First-principles data

According to DFT (PBEsol), orthorhombic NbPt3Ti2(001) surface in Imma (5.9-Å-thick slab) has a magnetic moment of 0.00 μB per atom. According to PBEsol+SOC, trigonal Fe4NbTi in P-3m1 (remark: doubtful) has a magnetic moment of 0.20 μB per atom. At the HSEsol level, the (101) surface of Zr5RuCo4 in P4/mmm (9.3 Å film) shows a magnetic moment of 0.42 μB per atom. According to vdW-DF-cx, monoclinic Ga2MnO4 in C2/m (remark: not the ground state) has a magnetic moment of 0.71 μB per atom. According to DFT (PBEsol), orthorhombic ClErO3Se(010) surface in Pnma (6.9-Å-thick slab) has a magnetic moment of 0.50 μB per atom. According to HISS, the (0001) surface of Fe6Co in R-3m (5.7 Å film) (remark: doubtful: the cells may be in different spin or electronic states, so their differences needn't come from the stated change) has a magnetic moment of 2.76 μB per atom. At the DFT (PBEsol) level, tetragonal Co3Ni2Pt(001) surface in I4_1/amd (21.0-Å-thick slab) shows a magnetic moment of 1.18 μB per atom. According to r2SCAN meta-GGA, paramontroseite O2V(100) surface (9.3-Å-thick slab) has a magnetic moment of 0.33 μB per atom. At the HLE17 level, the (100) surface of MnAu2Ag6 in C2/m (11.7 Å film) shows a magnetic moment of 0.49 μB per atom. At the HSE12s level, tetragonal CoHf2Ir2NiZr2 in P-4m2 shows a magnetic moment of 0.38 μB per atom. At the HSE06 hybrid DFT level, orthorhombic Ni5Si(010) surface in Cmmm (10.2-Å-thick slab) (remark: doubtful) shows a magnetic moment of 0.41 μB per atom. According to DFT (PBEsol), tetragonal B2Fe3(101) surface in P4/mbm (3.8-Å-thick slab) has a magnetic moment of 1.15 μB per atom. At the DFT-LDA level, cubic AlCo2Ru in Fm-3m shows a magnetic moment of 0.92 μB per atom. According to DFT (PBEsol), trigonal BaBiO6Rh(11-20) surface in P312 (8.1-Å-thick slab) has a magnetic moment of 0.07 μB per atom. According to MS0, monoclinic CaCrF5 in C2/c has a magnetic moment of 0.43 μB per atom. At the DFT-LDA level, the (110) surface of SrLaCoH6 in F-43m (5.1 Å film) shows a magnetic moment of 0.04 μB per atom. According to DFT (PBEsol), Fe4CoSi in P4/mmm has a magnetic moment of 1.54 μB per atom. At the HSE06+D3(BJ) level, a nanosheet of orthorhombic Te5V in Cmcm (1 ML) shows a magnetic moment of 0.16 μB per atom. At the HSE06 hybrid DFT level, monoclinic O4TaTi(001) surface in P2/c (7.5-Å-thick slab) shows a magnetic moment of 0.17 μB per atom. At the DFT (PBEsol) level, DyY2PdIn5 in Amm2 shows a magnetic moment of 0.51 μB per atom. According to DFT (PBEsol), CoAg2Ni6Cu6 in Fmm2 has a magnetic moment of 0.30 μB per atom. At the DFT (PBEsol) level, the (100) surface of TbTiSi in P4/nmm (4.0 Å film) shows a magnetic moment of 2.33 μB per atom. According to DFT (PBEsol), a film with its surfaces parallel to the (110) planes of CoGaMnPt (around 8 angstroms thick, outermost cobalt swapped out for iridium) has a magnetic moment of 1.08 μB per atom. At the DFT (PBEsol) level, the (001) surface of AgFeO2 in C2/c (7.4 Å film) shows a magnetic moment of 0.59 μB per atom. At the optB88-vdW level, cubic AgF6NiRb2 in Fm-3m shows a magnetic moment of 0.10 μB per atom. According to DFT (PBEsol), cubic Fe7Mn4RhSi4 in P-43m has a magnetic moment of 0.81 μB per atom. According to r2SCAN meta-GGA, orthorhombic CaCoO2 in Cmmm has a magnetic moment of 0.75 μB per atom. According to r2SCAN meta-GGA, tetragonal BMn in I4_1/amd has a magnetic moment of 1.05 μB per atom. In the lab, BMn (Pnma) shows a saturation moment per atom of 0.96 μB. At the HSE12s level, a (10-10) film of Ca2Pd4InSn (about 8 Å thick, with Eu for the outermost Ca) shows a magnetic moment of 0.91 μB per atom. According to HSE03, trigonal Ho2O3 in P-3m1 (remark: not the ground state) has a magnetic moment of 1.60 μB per atom. According to DFT (PBEsol), rhombohedral F6KRe in R-3m has a magnetic moment of 0.25 μB per atom. According to PBEsol+SOC, tetragonal Fe4Ge2Yb in P4_2/mnm (remark: 4f moments left out) has a magnetic moment of 0.63 μB per atom.